Simulation summary

We ran AM05 on a neutral vacant Pb site (site 1 of 3) in SrPb3Ti4O12 (Amm2, orthorhombic) (40-site supercell, all Δμ = 0 relative to the elemental phases) (remark: doubtful: it includes the strain energy of another functional's geometry) and found that its formation energy E_f is 4.29 eV.

We ran r2SCAN+SOC on a neutral vacant Sn site (next to 6 S) in a sheet of Sn2PtS5Se (27-site supercell, all Δμ = 0 relative to the elemental phases) (remark: doubtful: it includes the strain energy of another functional's geometry) and found that its formation energy E_f is 5.12 eV.

When a neutral Ba vacancy in Ba2MgUO6 (Fm-3m) (40-atom cell, from the pure elements) is calculated with DFT (PBEsol), the formation energy E_f is 8.38 eV.

When a neutral vacant Hf site (next to 12 Fe, 1 Hf and 3 Mo) in Hf3MoFe8 (Cm, monoclinic) (36-site supercell, all Δμ = 0 relative to the elemental phases) is calculated with BEEF-vdW (remark: doubtful: it includes the strain energy of another functional's geometry), the formation energy E_f is 2.85 eV.

When a neutral H vacancy (site 2 of 2) in Cs5H4Br (C2/m) (30-atom cell, from the pure elements) is calculated with DFT (r2SCAN), the formation energy E_f is 0.80 eV.

We ran r2SCAN+D3(BJ) on the neutral Ba self-interstitial in BaPbSn2O6 (Pmm2, orthorhombic) (40-site supercell, all Δμ = 0 relative to the elemental phases) (remark: doubtful: it includes the strain energy of another functional's geometry) and found that its formation energy E_f is 5.03 eV.

We ran MACE-MPA-0 (machine-learned potential) on a neutral vacant O site (site 3 of 3) in MgY2ZrO6 (P21/c, monoclinic) (40-site supercell, all Δμ = 0 relative to the elemental phases) and found that its formation energy E_f is 6.16 eV.

When a neutral vacant S site (site 5 of 5) in Zn6S5Se (Pm, monoclinic) (24-site supercell, all Δμ = 0 relative to the elemental phases) is calculated with PET-OMat-S (machine-learned potential), the formation energy E_f is 3.58 eV.